First-principles data

Q: What does hybrid DFT (HSE06) give for near-interfacial O_i defect in an a-Al<sub>2</sub>O<sub>3</sub>/a-In<sub>3</sub>GaZn<sub>2</sub>O<sub>8</sub> stack (2.5 Å into the amorphous In3GaZn2O8 from interface 2, bonded to 1 Ga + 2 In + 1 Zn at charge +1, bonded to 3 In + 1 Zn at charge -2) (remark: one site in one model; this method missed its lab check)?
A: The isotropic 17O hyperfine parameter at the most spin-polarized atom in charge state -1 is -89.9 MHz.

Q: What does r2SCAN on HSE06 geometries give for Be on Si's site in diamond cubic Si (Fd-3m) (charge -1, spin 1/2, about Cs symmetry, nucleus: Be with 4 Si at 2.20 to 2.33 Å, part of the defect, 2.33 Å from the atom with the most spin) (remark: probably depends on the cell's size)?
A: The isotropic part of the beryllium-9 hyperfine coupling tensor is -1.76 MHz, the dipolar hyperfine coupling constant T of ⁹Be (A∥ = a<sub>iso</sub> + 2T) is -1.38 MHz, the C<sub>Q</sub>(⁹Be) is 0.58 MHz and the spin-up minus spin-down electron count in the atom's Voronoi cell is 0.094 electrons.

Task: estimate the DD-r2SCAN result for the vacancy–Ge complex (V<sub>N</sub>–Ge<sub>Al</sub>) in w-aluminium nitride (net magnetization 0 μB (q = -2), 1 μB (q = -3)).
Answer: generalised configuration coordinate offset ΔQ between the -2 and -3 charge states 2.70 amu^½ Å and maximum atomic displacement between charge states -2 and -3 0.34 Å

Task: estimate the r2SCAN+rVV10 result for the reaction 1/2 F2(g) → F(surface) on F-adsorbed cubic TaN(100) (θ = 5.2 F/nm², initially adsorbate-free surface) (A = 0.77 nm² per surface cell) (remark: not checked against measurements; r2SCAN+rVV10's magnetism here may be an artefact; the starting surface has a lower form).
Answer: average ΔE of reaction over the coverage range from zero to the present coverage -4.87 eV and average ΔE of reaction over the coverage range from 2.6 per nm² to the present coverage -4.84 eV

Q: What does DFT (r2SCAN) give for a Ga atom (bonded to 5 O; 2.62 Å from the defect) at interstitial H (charge +1; as a hydroxyl; nearest metals Ga at 2.4 Å, Ga at 2.5 Å, In at 2.5 Å, Ga at 2.6 Å and In at 2.8 Å) in amorphous In-Ga oxide (In:Ga = 1:2) (remark: not checked against measurements; a learned potential made the glass; without the cell's charged background, about 0.2 eV higher per unit of positive charge; with the core hole its sign may differ)?
A: The Ga 1s binding energy shift in the initial-state approximation, relative to the Ga mean in the pristine film is -0.03 eV and the ΔE<sub>B</sub>(Ga 1s, initial state) with respect to the same site in the defect-free cell is 0.19 eV.

Task: estimate the HSE06 ΔSCF on r2SCAN+rVV10 geometries result for a surface Hf atom (bonded to 6 O, and to O of the adsorbate; 0.8 Å below the adsorbate-free surface's top heavy atom) beside intact adsorbed Si(OEt)4 on clean monoclinic HfO<sub>2</sub>(-111) surface (surface coverage 0.76 nm⁻²) (remark: its lab check passed, but had no case like this; its calibration, in a metal, may not carry over; less sure for a transition metal in a compound).
Answer: E<sub>B</sub>(Hf 4f7/2) (adsorbate-free surface E<sub>vac</sub> = 0, calibrated to one experimental line) 21.40 eV

Q: What does RPBE//rev-vdW-DF2 give for H/D0_23-ZrAl<sub>3</sub>(110) (Al-terminated), with H as atoms (lateral cell area: 1.47 nm²) (remark: not checked against measurements; the surface itself rearranges)?
A: The integral formation energy per adsorbate at 23.8 nm⁻², referred to gaseous H<sub>2</sub> is 0.12 eV.

Task: estimate the r2SCAN molecular dynamics result for the recoil ejection of H from the surface of 4H-SiC(0001), with one OH on each top Si atom (kick along the outward normal to the H atom, which has 1 H-O bond to the surface and is outermost, 0.98 nm² cell at 0 K) (remark: not checked against measurements).
Answer: recoil energy threshold 6.06 eV and E<sub>th</sub>(recoil)/E<sub>removal</sub>(frozen atoms) 1.14

Q: What does RPBE//rev-vdW-DF2 give for the reaction CH3CCH* → CH3CC* + H* on Al/Cu-terminated η2-CuAl(001) (axes b < c < a)?
A: The activation energy from the adsorbed reactant is 1.84 eV and the TS energy vs. gas-phase reactant is 0.49 eV.

Task: estimate the r2SCAN ΔSCF result for Au on Ti's site in tetragonal SrTiO3 (I4/mcm) (charge -3, atom: Ti with 6 O at 1.75 to 2.10 Å, 4.6 Å from the defect) (remark: such values missed their lab check, which had only other elements; less sure, as charge may have moved towards the hole).
Answer: E<sub>B</sub>(Ti 2p) − E<sub>B</sub>(Ti 2p, perfect crystal) -0.53 eV and final-state contribution to the Ti 2p core-level shift relative to the perfect crystal 0.20 eV

Task: estimate the ωB97M-V with measured sublimation enthalpies and rev-vdW-DF2's formation energy of the solid result for the reaction TiF<sub>4</sub>(gas) + 4 SiH<sub>3</sub>CH<sub>3</sub>(gas) ⟶ TiSi<sub>2</sub>(solid) + 2 SiF<sub>2</sub>(gas) + 4 H<sub>2</sub>(gas) + 4 CH<sub>4</sub>(gas) (remark: this method missed its lab check).
Answer: change in enthalpy on reaction, ΔH, at 298 K -0.23 eV

Q: What does DFT (r2SCAN) give for an O atom (bonded to 1 In and 3 Zn; 2.81 Å from the defect) at an O vacancy with one H 3.2 Å away (charge -1; as H on metal; the missing O was bonded to 4 Zn; the metals nearest to the vacant site are Zn at 1.5 Å, Zn at 1.6 Å, Zn at 2.0 Å, Zn at 2.7 Å and Zn at 3.2 Å) in amorphous In-Zn oxide (In:Zn = 1:3) (remark: not checked against measurements; a learned potential made the glass; it may ionize in a larger cell; metals trap two of the electrons, and in HSE06 such forms are almost never as stable as charge +1; without the cell's charged background, about 0.2 eV higher per unit of positive charge; with the core hole its sign may differ)?
A: The O 1s binding energy shift in the initial-state approximation, relative to the O mean in the pristine film is 0.10 eV and the ΔE<sub>B</sub>(O 1s, initial state) with respect to the same site in the defect-free cell is -0.06 eV.

Q: What does DFT (r2SCAN) give for layered hexagonal ZnO co-doped with 4.17 cat% Na and 4.17 cat% Al, held flat (fully relaxed, single Zn<sub>44</sub>Na<sub>2</sub>Al<sub>2</sub>O<sub>48</sub> SQS) (remark: not checked against measurements)?
A: The energy relative to the wurtzite phase is 107.3 meV per formula unit.

Q: What does r2SCAN molecular dynamics give for a recoiling Al atom in aluminium oxide (corundum-type, 6-fold O coordination, 190-atom cell, T = 0 K, single 39.1 eV recoil event along [0.22 -0.47 0.25 1], 41° from the vector to a bonded neighbor, aimed to pass 0.7 Å from the Al atom 2.6 Å ahead)?
A: The distance between the recoiling atom and its original site 3.36 fs into the recoil is 0.55 Å, the distance between the recoiling atom and its original site 4.73 fs into the recoil is 0.76 Å, the distance between the recoiling atom and its original site 7.62 fs into the recoil is 1.15 Å, the distance between the recoiling atom and its original site 11.16 fs into the recoil is 1.46 Å, the distance between the recoiling atom and its original site 15.93 fs into the recoil is 1.65 Å and the distance between the recoiling atom and its original site 24.04 fs into the recoil is 1.72 Å.

Q: What does HSE06 ΔSCF on r2SCAN+rVV10 geometries give for a C atom (in C2H8NSi; bonded to 2 H, N and C) of the adsorbed product of the step O-SiH2(NEt2)* → O-SiH2(NHEt)* + CH2=CH2 (earlier: SiH2(NEt2)2 binds at O-H and loses NEt2 as HNEt2) on am-SiO<sub>2</sub> with a surface OH concentration of 4.1 per nm² (surface coverage 0.69 nm⁻²) (remark: its lab check passed, but had no case like this; one small patch, and a learned potential made the glass; the surface is metastable, as it has a lower form; the product may have lower forms)?
A: The E<sub>B</sub>(C 1s) (adsorbate-free surface E<sub>vac</sub> = 0, calibrated to one experimental line) is 291.57 eV.

Task: estimate the ωB97M-V/SMD//B3LYP-D4 result for the fourth transition state in the aqueous cleavage of the Si-N bond of SiF3-N(SiH3)2 (a cluster model of silicon nitride) by water (4 further explicit waters, in pure water, associative path; at this point: Si-N breaks).
Answer: Wiberg bond index (WBI) for the Si-N bond to the departing group 0.15, intrinsic atomic orbital (IAO) charge on the Si center 2.07 e and IAO-derived partial atomic charge on the N being displaced -1.16 e

Q: What does transition-state theory on RPBE give for the Mg monomer at an A step (square microfacet) on Co(0001) (remark: the same calculation in r2SCAN+rVV10 missed its lab check on barriers; the program warned about an electronic state)?
A: The rate constant k(25 °C) per path for hops along the step's lower edge is 2.8e+10 s⁻¹ and the rate constant k(100 °C) per path for hops along the step's lower edge is 7.1e+10 s⁻¹.

Task: estimate the ωB97M-V/SMD//B3LYP-D4 result for aqueous H2O attack on the Si-O bond of the Si(C<sub>2</sub>H<sub>5</sub>)(CH<sub>3</sub>)<sub>2</sub>-OSiH<sub>3</sub> cluster (silylated oxide or low-k film model) (3 additional explicit water molecules, pure water, direct pathway without an adduct) (remark: this method missed its lab check).
Answer: Gibbs energy change ΔG for forming the prereaction complex from the separated reactants at 25 °C 20.9 kJ/mol, Gibbs energy of the transition state relative to the separated reactants (Si-O forms and Si-O breaks, 25 °C) 136.1 kJ/mol and relative free energy of the product complex (PC) at 25 °C, with the sum of the isolated reactants set to zero 29.7 kJ/mol

Task: estimate the PBE0-D3(BJ)/SMD//B3LYP-D4 result for the aqueous cleavage of the Si-C bond of Si(OH)2F-CH3 (a cluster model of a low-k organosilicate) by two HF (3 further explicit waters, etchant at 1 mol/L, its parts already together, associative path) (remark: this method missed its lab check; the change with temperature is unreliable; B3LYP-D4 and ωB97M-V disagree, so the saddle may be misplaced).
Answer: log10 of the reaction rate per bond in 1/s from the Eyring equation at 80 °C with the preassociated etchant complex at 1 M -10.0

Q: What does RPBE//rev-vdW-DF2 give for the reaction Rh(C2H4)2(Cp)* → Rh(C2H4)(Cp)* + C2H4* on Rh(111) precovered with 12.7 H per nm² (lateral cell area: 1.57 nm²) (remark: only an estimate, as no saddle converged; the reactant is unbound in this method, so this means little)?
A: The activation energy from the adsorbed reactant is 0.95 eV.

Q: What does harmonic transition-state theory on optB88-vdW//rev-vdW-DF2 give for RuCl4* + B* → RuCl3* + BCl* over Ru(0001) at an B precoverage of 23.6 per nm² (surface cell area 1.02 nm²) (remark: the same calculation in rev-vdW-DF2 missed its lab check on clean surfaces' barriers; the surface itself rearranges; a bond is so stretched that an adsorbate may be little more than its pieces; an adsorbed state may be short-lived; the layer has a lower arrangement that the search missed; the barrier may be far too high, as the path may not begin at the reactant's lowest pose; the search may have missed a lower arrangement of the layer; the barrier may be far too high, as the top wasn't joined to the reactant; the barrier may be too low, as DFT didn't follow the whole path; no saddle, as the path falls straight to the products; may be too fast, as any rise to the separated fragments isn't counted)?
A: The log10(k<sub>f</sub>/s⁻¹) at 200 °C, per site at unit coverages is 6.5, the log10(k<sub>f</sub>/s⁻¹) at 300 °C, per site at unit coverages is 7.7 and the log10(k<sub>f</sub>/s⁻¹) at 400 °C, per site at unit coverages is 8.5.

Q: What does r2SCAN molecular dynamics give for a recoiling As atom in aluminium arsenide (F-43m, #216) (144-atom simulation box at 0 K, one trajectory at recoil energy 32.6 eV, 4 bonded Al neighbours, knock-on direction tilted approx. 3° from [110] and 33° from the direction towards one of them, As atom 4.0 Å forward along the recoil axis and 0.2 Å off it)?
A: The potential energy increase ΔU with respect to the ideal lattice after 678.64 fs is 15.25 eV and the potential energy increase ΔU with respect to the ideal lattice after 1013.89 fs is 11.79 eV.

Task: estimate the r2SCAN+rVV10 + harmonic transition-state theory on rescaled rev-vdW-DF2 geometries and vibrations result for inward diffusion of O at the W(100) surface (1.2 O atoms/nm², from its most stable site up to 2.15 Å deep to that 2.15 to 4.3 Å deep) (remark: the same calculation in rev-vdW-DF2 missed its lab check).
Answer: log10 k (k in s⁻¹) at 200 °C 7.0, log10 k (k in s⁻¹) at 300 °C 7.9 and log10 k (k in s⁻¹) at 400 °C 8.6

Q: What does r2SCAN on HSE06 geometries give for the C–C complex (C<sub>B</sub>–C<sub>B</sub>) in c-boron nitride (charge +1, spin 1/2, about Cs symmetry, nucleus: B with 4 N at 1.55 to 1.60 Å, 2.56 Å from the atom with the most spin, mean of 2 alike)?
A: The ¹¹B quadrupolar coupling constant C<sub>Q</sub> is 0.52 MHz and the spin-up minus spin-down electron count in the atom's Voronoi cell is 0.009 electrons.

Q: What does r2SCAN ΔSCF on HSE06 geometries give for an O atom (bonded to 3 La at 2.31 to 2.36 Å; 3.9 Å from the defect's centre; 6.3 Å into the amorphous La2O3 from the interface) at an O vacancy (charge +2; 3.5 Å into the amorphous La2O3 from the interface) in a stack of a-La<sub>2</sub>O<sub>3</sub> on a-HfO<sub>2</sub> (remark: atoms' shifts narrowly missed their lab check; one small model of the interface; includes a wider rearrangement of the stack)?
A: The O 1s core-level shift relative to the same atom in the defect-free structure is 0.25 eV.

Task: estimate the PBEsol + Landauer transport result for P substituting for Al at the Σ5 (310)[001] symmetric tilt grain boundary in θ-CuAl2 (solute coverage 1.1 atoms/nm²) (remark: the same calculation in r2SCAN missed its lab check on pure metals' clean boundaries; may include another fault beside the boundary; may not be converged).
Answer: solute-induced increase in specific grain boundary resistance 0.158 fΩ m², specific resistance 0.605 fΩ m², mean electron reflectivity 36.7 % and Landauer conductance per unit area 0.6059 ×10¹⁵ S/m²

Task: estimate the HSE06 on r2SCAN geometries result for an O atom (bonded to 2 In, 1 Ga and 1 Zn; to 2 In and 1 Ga without the defect; 3.93 Å from the defect) at an O vacancy with two H 2.2 and 4.7 Å away (charge +2; as one H on metal and a hydroxyl; the missing O was bonded to 2 In, 1 Ga and 1 Zn; the metals nearest to the vacant site are Zn at 2.0 Å, Ga at 2.1 Å, In at 2.5 Å, In at 2.9 Å and Ga at 3.2 Å) in amorphous In-Ga-Zn oxide (In:Ga:Zn = 1:2:1) (remark: such values missed their lab check; a learned potential made the glass).
Answer: ¹⁷O QCC (C_Q) 4.03 MHz

Q: What does hybrid DFT (HSE06) give for the O–Nb complex (O<sub>i</sub>–Nb<sub>Zr</sub>) in m-zirconium oxide (charge -2, spin 1/2, about C1 symmetry, nucleus: O with 1 Nb at 2.09 Å, 2 Zr at 2.09 to 2.17 Å and 2 O at 2.32 to 2.37 Å, part of the defect, 2.09 Å from the atom with the most spin)?
A: The isotropic ¹⁷O HFCC is -1.17 MHz, the uniaxial hyperfine constant b of the oxygen-17 nucleus (A∥ = a + 2b) is -4.95 MHz, the ¹⁷O C<sub>Q</sub> is 2.11 MHz, the EFG asymmetry parameter η is 0.73, the spin-up minus spin-down electron count in the atom's Voronoi cell is 0.029 electrons and the p contribution to the site's PAW-sphere spin magnetisation is 0.009 electrons.

Q: What does RPBE give for in-plane Al diffusion along the coincidence interface between Ir(111) and Si-terminated 3C-SiC(111) (domain-matched at 4:3 surface unit cells, 30° twist, SiC carrying strains of 1.9% and 1.9%) (remark: the same calculation in r2SCAN missed its lab check; an idealized interface)?
A: The activation enthalpy of diffusion in the [-101] direction, including any defect formation enthalpy is 3.68 eV, the activation enthalpy of diffusion in the [1-21] direction, including any defect formation enthalpy is 3.68 eV, the change in diffusion activation energy from bulk to boundary (direction of lowest activation energy) is -0.17 eV and the difference between grain-boundary and bulk activation energies plus segregation energy (lowest-barrier direction) is -0.45 eV.

Task: estimate the DFT (r2SCAN) result for a Zn atom (bonded to 3 O and 1 H; to 4 O without the defect; 1.82 Å from the defect) at an O vacancy holding one H (charge +1; as H on metal; the missing O was bonded to 2 In and 2 Zn; nearest metals Zn at 1.9 Å, Zn at 1.9 Å, In at 2.1 Å, In at 2.5 Å and Zn at 3.7 Å) in In-Ga-Zn oxide (amorphous, 3:1:1 metal atomic ratio) (remark: not checked against measurements; a learned potential made the glass; without the cell's charged background, about 0.2 eV higher per unit of positive charge; with the core hole its sign may differ).
Answer: Zn 1s binding energy shift in the initial-state approximation, relative to the Zn mean in the pristine film 0.72 eV and ΔE<sub>B</sub>(Zn 1s, initial state) with respect to the same site in the defect-free cell 0.86 eV

Task: estimate the RPBE ΔSCF on r2SCAN+rVV10 geometries result for a Br atom (bonded to Si and Co of the surface; one of 2 alike) of reacted SiBr4 (split into Br2Si (on Co and Si) and 2 × Br (on Co and Si)) on pristine CoSi<sub>2</sub>(111) terminated by a complete Si–Co–Si triple layer (surface coverage 0.91 nm⁻²) (remark: not checked against measurements; other products may be lower).
Answer: BE(Br 3d5/2) + Φ(adsorbate-free surface) − BE(Br 3d5/2, Br bonded to Si in SiBr<sub>4</sub> gas) -2.39 eV

Task: estimate the DFT (r2SCAN) result for O vacancy with added H near the amorphous ZrO<sub>2</sub>/amorphous SiO<sub>2</sub> interface (1.2 angstroms inside the ZrO<sub>2</sub> (amorphous) from interface 1) (remark: one site in one model; a metastable level in HSE06; the passivant doesn't stay bonded at the defect; includes a wider rearrangement of the stack; the same calculation in HSE06 missed its lab check).
Answer: E(+2/+1) − E<sub>V</sub>, with E<sub>V</sub> of amorphous ZrO<sub>2</sub> 1.80 eV